Task: estimate the HSE06-D3(BJ)//r2SCAN+rVV10 with a ωB97M-V cluster correction result for the etch step (*Si)SiCl3 + Cl(g) → *Si• + SiCl4(g) (Cl• breaking the last Si-Si back bond; once the site has reacted with 2 Cl2) on Si₀.₅Ge₀.₅(100) 2×1 with a single Cl bonded to each dimer atom (site with one Si initially bonded to three Cl (2.05, 2.06, 2.06 Å) and one Si (2.46 Å), cell area 1.22 nm²) (remark: r2SCAN+rVV10 missed its lab check on barriers; includes the strain of a crowded layer; one random arrangement of the alloy; semilocal DFT tends to lower or remove radicals' barriers).
Answer: activation barrier (from the adsorbed state) 0.66 eV

Q: What does RPBE//r2SCAN+rVV10 give for the reaction O-H* + SiH3(NiPr2) → O-SiH3* + HNiPr2 (first ligand exchange) on amorphous Al₂O₃ surface with an OH density of 7.2 nm⁻² (1.11 nm² surface cell) (remark: r2SCAN+rVV10 missed its lab check on barriers; one patch of a glass that a learned potential made)?
A: The activation barrier (from the adsorbed state) is 0.52 eV, the transition-state energy (relative to the separated reactants) is 0.89 eV, the reverse barrier (from the adsorbed products) is 0.68 eV and the overall barrier (largest rise from any state to a later one, desorption included) is 0.89 eV.

Q: What does HSE06-D3(BJ)//r2SCAN+rVV10 with a ωB97M-V cluster correction give for the reaction N-SiH2(NHtBu)* + NH2 → N-SiH(NHtBu)* + NH3 (hydrogen abstraction by a radical; following N-H* + SiH2(NHtBu)2 → N-SiH2(NHtBu)* + tBuNH2; the grafted Si is bonded to one NH of the surface) on β-Si3N4(0001) with 6.0 NH2 and 6.0 NH per nm² (1.50 nm² cell) (remark: not checked against measurements)?
A: The activation barrier (from the adsorbed state) is 0.23 eV, the transition-state energy (relative to the separated reactants) is -0.02 eV, the reverse barrier (from the adsorbed products) is 0.97 eV and the overall barrier (largest rise from any state to a later one, desorption included) is 0.26 eV.

Q: What does rev-vdW-DF2//r2SCAN+rVV10 give for the etch step (*O)SiF3 + Cl(g) → *O• + SiClF3(g) (Cl• breaking the last Si-O back bond, from the Si side; once the site has reacted with 2 HF) on amorphous SiO₂ surface with an F coverage of 4.1 nm⁻² (initial Si site coordination: 3 F at 1.56/1.57/1.57 Å + 1 O at 1.60 Å, A_cell = 1.45 nm²) (remark: r2SCAN+rVV10 missed its lab check on barriers; one patch of a glass that a learned potential made; one site of one small amorphous model; semilocal DFT tends to lower or remove radicals' barriers; the surface is metastable, as it has a lower form)?
A: The activation barrier (from the adsorbed state) is 1.32 eV, the reverse barrier (from the adsorbed products) is 0.11 eV and the overall barrier (largest rise from any state to a later one, desorption included) is 1.64 eV.